Calculated properties

YCu2Ga3 (space group P6/mmm) | PET-MAD-S 1.6 (machine-learned potential) (remark: without LO-TO splitting) | highest-frequency Γ mode without LO–TO splitting: 278 cm^-1
trigonal MoNbSSe3 (space group No. 156) | r²SCAN+D3(BJ) (remark: without LO-TO splitting) | highest-frequency Γ mode without LO–TO splitting: 421 cm^-1
tetragonal Al2Co3W (space group No. 123), +0.75% equibiaxial strain in (001) | PET-OMat-S (machine-learned potential) (remark: without LO-TO splitting) | highest-frequency Γ mode without LO–TO splitting: 374 cm^-1
monoclinic Sn5C2Ge3 (space group No. 8) | PET-OMat-S (machine-learned potential) (remark: without LO-TO splitting) | highest-frequency Γ mode without LO–TO splitting: 531 cm^-1
tetragonal Pd3Mg2Ca (space group No. 123), constrained to the CaMg2Ag3 lattice | optPBE-vdW (remark: without LO-TO splitting) | highest-frequency Γ mode without LO–TO splitting: 220 cm^-1
tetragonal CaCsP (space group No. 129) | PET-OMat-S (machine-learned potential) (remark: without LO-TO splitting) | highest-frequency Γ mode without LO–TO splitting: 232 cm^-1
rhombohedral Be4HgSSe4 (space group No. 160) | HSE06 (remark: without LO-TO splitting) | highest-frequency Γ mode without LO–TO splitting: 624 cm^-1
Ca4SeTe3 (space group Cmmm) | PBEsol (remark: without LO-TO splitting) | highest-frequency Γ mode without LO–TO splitting: 240 cm^-1